First-principles data

Compound; Space group; Case; Functional; Result
(100)-oriented Ba2InO3Br surface; P4/nmm, No. 129; 6.4 Å film; DFT-PBEsol; ionization potential 4.65 eV
Sc2In2Al3N7; Cm, No. 8; -; DFT (r2SCAN); computed band-gap energy 2.22 eV
wurtzite InP; -; substitutional Sb impurity at the P site, 25% Sb; DD-PBE0; computed gap between the highest occupied and lowest unoccupied levels 0.000 eV
ScInTe2; R3m, No. 160; -; SG4; DOS near EF (about ±0.4 eV) 0.241 states/eV per atom